DFT results

At the hybrid DFT (HSE06) level, the (100) surface of K2CdCl4 (C2/m) (5.7 Å film) shows an electron affinity of 1.73 eV.
At the DFT (PBEsol) level, the (001) surface of Fe3Pt2Pd (P2/m) (13.0 Å film) shows a work function of 5.10 eV.
At the vdW-DF-C09 level, Mo2SeTe3 (C2/m, No. 12) shows a formation energy of -0.30 eV per atom.
At the DFT (r2SCAN) level, Ta substituting for Mo in a sheet of MgTeMoO6 (1 in 4) shows an ionization potential of 7.94 eV.
According to vdW-DF, LuScV3O8 (Cm) has a calculated band gap of 0.00 eV.
At the MS-B86bl level, the Pb_Co defect in fcc Co (1 in 27) shows a density of states within about 0.4 eV of the Fermi level of 0.738 states/eV per atom, a spin polarisation near the Fermi level of -59.05 % and a largest spin moment on one atom of 1.822 μB.
According to DFT (r2SCAN), the Va_Sr^{0} defect in Sr2WAgO6 (C2/m, No. 12) (30-atom cell) has a mean outward shift of the defect site's first shell of neighbours of 0.230 Å and a largest shift of a host atom of 0.317 Å.
According to hybrid DFT (HSE06), Si substituting for O (site 1 of 2) in Ta2VO6 (P42/mnm) (1 in 24) (remark: not the ground state) has a calculated widest gap near the Fermi level of 0.834 eV, a calculated gap between filled and empty levels of 0.834 eV, a net spin moment of the cell of 10 μB and a largest spin moment on one atom of 2.322 μB.
At the DFT (PBEsol) level, a (001)-oriented surface of LaPdSn2 (Cmcm, No. 63) (4.6 Å film) shows a density of states within about 0.2 eV of the Fermi level of 0.969 states/eV per atom.
At the DFT (r2SCAN) level, Ta7Ir6 (R-3m, No. 166) shows a lattice constant a of 5.254 Å, a lattice constant c of 26.76 Å, a density of 18.85 g/cm³, a mean distance to the nearest neighbour of 2.662 Å and a shortest distance between two atoms of 2.588 Å.
According to hybrid DFT (HSE06), MnPtTe4 (P2/m, No. 10) has a net magnetic moment of 0.54 μB per atom.
At the r2SCAN+D3(BJ) level, the Li_Cu defect in chalcopyrite CuGaS2 (1 in 10) shows a substitution energy of -1.95 eV.
According to SevenNet-0 (machine-learned potential), the Va_Pd^{0} defect (site 2 of 5) in MnPd12Au3 (P4/mmm, No. 123) (32-atom cell, from the pure elements) has a formation energy of 0.89 eV.
According to DFT (PBEsol), the (001) surface of Mo3Pt2N (P4132) (8.5 Å film) has a work function of 4.70 eV.
At the hybrid DFT (HSE06) level, the Va_F^{0} defect (10-fold site) in SrPb2F6 (Immm, No. 71) (36-atom cell, from the pure elements) shows a formation energy of 5.57 eV.
According to DFT-LDA, L12 NbRh3 has a calculated band gap of 0.00 eV.
According to hybrid DFT (HSE06), a (010)-oriented surface of BaSrGe2 (Pmc21, No. 26) (18.8 Å film) has a density of states within about 0.2 eV of the Fermi level of 0.457 states/eV per atom.
According to DFT (PBEsol), a 2D sheet of NbS2 (R3m, No. 160) (1 layer) (remark: doubtful: it includes the strain energy of another functional's geometry) has a formation energy of -1.03 eV per atom.
At the DFT (r2SCAN) level, a (110)-oriented surface of Fe4Ir (I4/m, No. 87) (4.6 Å film) shows a density of states within about 0.2 eV of the Fermi level of 0.861 states/eV per atom, a spin polarisation near the Fermi level of -44.22 % and a largest spin moment on one atom of 3.166 μB.
According to DFT (r2SCAN), a neutral Ir vacancy in LiIrF6 (R-3) (32-atom cell) has a density of states within about 0.4 eV of the Fermi level of 0.439 states/eV per atom, a spin polarisation near the Fermi level of -3.28 %, a net spin moment of the cell of 2.719 μB and a largest spin moment on one atom of 1.140 μB.
According to DFT (r2SCAN), the Mo_W defect (3-fold site) in Nb2WAlC2 (P3m1, No. 156) (1 in 8) has a lattice constant a of 3.083 Å, a lattice constant c of 19.07 Å, a mean distance from the doped site to its 3 nearest neighbours of 2.139 Å and a change in volume per atom of 0.019 %.
At the DFT-LDA level, the (100) surface of MgZn2S2Te (Imm2) (10.0 Å film) shows an ionization potential of 5.41 eV.
According to PET-MAD-S 1.6 (machine-learned potential), VW3Rh8 (C2/m, No. 12) has a transverse speed of sound in a polycrystal of 2.617 km/s and an elastic Debye temperature of 359.7 K.
At the hybrid DFT (HSE06) level, a (100)-oriented surface of UPS (P4/nmm, No. 129) (14.8 Å film) shows a net magnetic moment of 0.80 μB per atom.
At the hybrid DFT (HSE06) level, the Sb_As defect in BaPtAs2O8 (C2/m, No. 12) (1 in 6) (remark: doubtful: two programs disagree under PBEsol) shows a substitution energy of 1.14 eV.
At the DFT (r2SCAN) level, Ba5Mg4In4 (C2/m, No. 12) shows a shortest distance between two atoms of 2.977 Å.
According to HLE17, the (110) surface of HfZrBi (I4mm) (10.6 Å film) has a density of states within about 0.2 eV of the Fermi level of 1.248 states/eV per atom.
At the DFT (PBEsol) level, a (110)-cut slab of TiNb (about 10 Å thick, with Ga for the outermost Nb) shows a mean distance to the nearest neighbour of 2.708 Å, a height between the outermost atoms of 7.082 Å and a distance from a replaced site to the nearest atom of the rest of the film of 2.763 Å.
At the r2SCAN+rVV10 level, a (10-10)-oriented surface of TaNiGa (P-62m, No. 189) (21.7 Å film) shows a work function of 4.36 eV.
At the DFT (PBEsol) level, a neutral La vacancy in BaLa4FeCu4O13 (P4/m) (46-atom cell) shows a density of states within about 0.4 eV of the Fermi level of 0.273 states/eV per atom, a spin polarisation near the Fermi level of -11.26 %, a net spin moment of the cell of 8.114 μB and a largest spin moment on one atom of 2.740 μB.
According to DFT (PBEsol), the Si_C defect (next to 4 Ta and 2 W) in Ta2W3TiC6 (P4mm, No. 99) (1 in 24) has a substitution energy of 3.82 eV.
According to DFT (r2SCAN), a (11-20)-oriented surface of FeIr2Pd (R-3m, No. 166) (6.7 Å film) (remark: doubtful) has a work function of 4.60 eV.